crystal  method  remark  result
the gas-phase ligand exchange SnCl2 + SiF4 → SnClF + SiClF3  ωB97M-V//ωB97X-D3(BJ)  not checked against measurements  heat of reaction ΔH at 298 K 73.0 kJ/mol; Gibbs free energy of the products relative to the reactants at 100 °C and 1 bar 66.2 kJ/mol; Gibbs free energy of the products relative to the reactants at 200 °C and 1 bar 64.2 kJ/mol; Gibbs free energy of the products relative to the reactants at 300 °C and 1 bar 62.2 kJ/mol; Gibbs free energy of the products relative to the reactants at 400 °C and 1 bar 60.2 kJ/mol
exchange reaction SiH(CH3)2(N(CH3)2) (g) + Al(CH3)3 (g) → Si(CH3)3(N(CH3)2) (g) + AlH(CH3)2 (g)  r2SCAN-D4//ωB97X-D3(BJ)  not checked against measurements  heat of reaction ΔH at 298 K -2.0 kJ/mol